LAK on r2SCAN geometries gives an In atom (bonded to 6 O at 2.10 to 2.52 Å) in amorphous InGaZnO4 (cooled at 3 K/ps) (defect-free, quenched sample 4) (remark: such values missed their lab check, which had only other elements; a learned potential made the glass) a ¹¹⁵In quadrupolar coupling constant C_Q of 230 MHz.
HSE06 on r2SCAN geometries gives an In atom (bonded to 6 O; 3.72 Å from the defect) at an O vacancy holding one H (charge +1; as H on metal; the missing O was bonded to 3 In; nearest metals In at 2.0 Å, In at 2.3 Å, In at 2.5 Å, Zn at 3.6 Å and In at 3.7 Å) in amorphous In-Ga-Zn-O (In:Ga:Zn = 3:1:2) (remark: such values missed their lab check, which had only other elements; a learned potential made the glass) a ¹¹⁵In quadrupolar coupling constant C_Q of -246 MHz.
r2SCAN with semicore states gives an In atom (bonded to 5 O at 2.05 to 2.17 Å) in amorphous oxide of In and Zn in the atomic ratio 1:2 (defect-free, quenched sample 1) (remark: such values missed their lab check, which had only other elements; a learned potential made the glass) a ¹¹⁵In quadrupolar coupling constant C_Q of 133 MHz.
LAK on r2SCAN geometries gives an In atom (bonded to 6 O; 3.82 Å from the defect) at interstitial H (charge -1; as a hydroxyl; nearest metals Zn at 2.5 Å, In at 2.6 Å, In at 2.7 Å, In at 3.4 Å and In at 3.6 Å) in amorphous In-Ga-Zn-O (In:Ga:Zn = 10:1:1) (remark: such values missed their lab check, which had only other elements; a learned potential made the glass; it may ionize in a larger cell; metals trap two of the electrons, and in HSE06 such forms are almost never as stable as charge +1; includes a lasting rearrangement of the glass) a ¹¹⁵In quadrupolar coupling constant C_Q of 202 MHz.
LAK on r2SCAN geometries predicts that an In atom (bonded to 7 O at 2.12 to 2.45 Å) in amorphous oxide of In and Ga in the atomic ratio 2:1 (defect-free, quenched sample 1) (remark: such values missed their lab check, which had only other elements; a learned potential made the glass) has a ¹¹⁵In quadrupolar coupling constant C_Q of 129 MHz.
r²SCAN predicts that an In atom (bonded to 6 O; 2.60 Å from the defect) at interstitial H (charge +1; as a hydroxyl; nearest metals Zn at 2.3 Å, Zn at 2.3 Å, In at 2.6 Å, Ga at 2.8 Å and In at 3.0 Å) in amorphous In-Ga-Zn-O (In:Ga:Zn = 2:1:1) (remark: such values missed their lab check, which had only other elements; a learned potential made the glass) has a ¹¹⁵In quadrupolar coupling constant C_Q of -209 MHz and a quadrupolar asymmetry of 0.74.
r²SCAN gives an In atom (bonded to 6 O; 3.77 Å from the defect) at interstitial H (charge -1; as H on metal; nearest metals Zn at 1.7 Å, In at 1.8 Å, In at 3.1 Å, Zn at 3.1 Å and In at 3.3 Å) in amorphous oxide of In and Zn in the atomic ratio 1:1 (remark: such values missed their lab check, which had only other elements; a learned potential made the glass; usually not the lowest form at this charge; includes a lasting rearrangement of the glass) a ¹¹⁵In quadrupolar coupling constant C_Q of 134 MHz and a quadrupolar asymmetry of 0.26.
r²SCAN gives an In atom (bonded to 6 O at 2.11 to 2.37 Å) in amorphous In-Ga-Zn oxide (In:Ga:Zn = 3:1:1) (defect-free, quenched sample 3) (remark: such values missed their lab check, which had only other elements; a learned potential made the glass) a ¹¹⁵In quadrupolar coupling constant C_Q of 211 MHz and a quadrupolar asymmetry of 0.80.
HSE06 on r2SCAN geometries gives an In atom (bonded to 5 O; 3.37 Å from the defect) at interstitial H (charge -1; as H on metal; nearest metals In at 1.8 Å, In at 2.2 Å, In at 2.8 Å, In at 3.4 Å and In at 3.5 Å) in amorphous In<sub>2</sub>O<sub>3</sub> (a-In<sub>2</sub>O<sub>3</sub>) (remark: such values missed their lab check, which had only other elements; a learned potential made the glass; usually not the lowest form at this charge) a ¹¹⁵In quadrupolar coupling constant C_Q of 345 MHz.
HSE06 on r2SCAN geometries gives an In atom (bonded to 6 O; to 5 O without the defect; 2.68 Å from the defect) at interstitial H (charge -1; as a hydroxyl; nearest metals Zn at 2.5 Å, Zn at 2.6 Å, In at 2.7 Å, Ga at 3.0 Å and Zn at 3.0 Å) in amorphous In-Ga-Zn oxide (In:Ga:Zn = 1:3:6) (remark: such values missed their lab check, which had only other elements; a learned potential made the glass; it may ionize in a larger cell; metals trap two of the electrons, and in HSE06 such forms are almost never as stable as charge +1; includes a lasting rearrangement of the glass) a ¹¹⁵In quadrupolar coupling constant C_Q of -207 MHz.
r²SCAN gives an In atom (bonded to 5 O; to 6 O without the defect; 2.36 Å from the defect) at an O vacancy (charge +2; the missing O was bonded to 3 In and 1 Zn; nearest metals In at 2.3 Å, In at 2.4 Å, In at 2.4 Å, Zn at 2.7 Å and Ga at 3.6 Å) in amorphous In-Ga-Zn-O (In:Ga:Zn = 4:1:1) (remark: such values missed their lab check, which had only other elements; a learned potential made the glass; includes a lasting rearrangement of the glass) a ¹¹⁵In quadrupolar coupling constant C_Q of -282 MHz and a quadrupolar asymmetry of 0.53.
r2SCAN with semicore states gives an In atom (bonded to 5 O at 2.08 to 2.31 Å) in amorphous In-Ga-Zn-O (In:Ga:Zn = 1:1:2) (defect-free, quenched sample 4) (remark: such values missed their lab check, which had only other elements; a learned potential made the glass) a ¹¹⁵In quadrupolar coupling constant C_Q of 201 MHz.
r²SCAN predicts that an In atom (bonded to 6 O; 3.36 Å from the defect) at interstitial H (charge +1; as a hydroxyl; nearest metals Ga at 2.4 Å, In at 2.5 Å, Zn at 2.8 Å, Ga at 2.9 Å and In at 3.4 Å) in amorphous In-Ga-Zn-O (In:Ga:Zn = 2:2:1) (remark: such values missed their lab check, which had only other elements; a learned potential made the glass) has a ¹¹⁵In quadrupolar coupling constant C_Q of 256 MHz and a quadrupolar asymmetry of 0.81.
r²SCAN predicts that an In atom (bonded to 5 O; 2.63 Å from the defect) at an O vacancy (charge +2; the missing O was bonded to 4 In; nearest metals In at 2.4 Å, In at 2.6 Å, In at 2.6 Å, In at 2.7 Å and Ga at 3.8 Å) in amorphous In-Ga-Zn oxide (In:Ga:Zn = 3:2:1) (remark: such values missed their lab check, which had only other elements; a learned potential made the glass) has a ¹¹⁵In quadrupolar coupling constant C_Q of -337 MHz and a quadrupolar asymmetry of 0.47.
HSE06 on r2SCAN geometries gives an In atom (bonded to 5 O at 2.03 to 2.41 Å) in amorphous oxide of In and Ga in the atomic ratio 1:1 (defect-free, quenched sample 3) (remark: such values missed their lab check, which had only other elements; a learned potential made the glass) a ¹¹⁵In quadrupolar coupling constant C_Q of -330 MHz.